Formula, Symmetry, Case, Functional, Calculated energy band gap [eV]
AlGaInN3, P3m1, "(0001) biaxial strain, ε = +1.5%", HSE06@PBE, 1.89